Computed values

Na2CoH5 (P4/mmm) by PBE → volume 10.6 Å³/atom
Ta2VFe3Sb3 (Imm2) by r²SCAN+rVV10 → formation energy -0.17 eV/atom